Re₃RbBr₁₀ [C2/m] by r²SCAN+rVV10 → elastic constant (C46) 3.2 GPa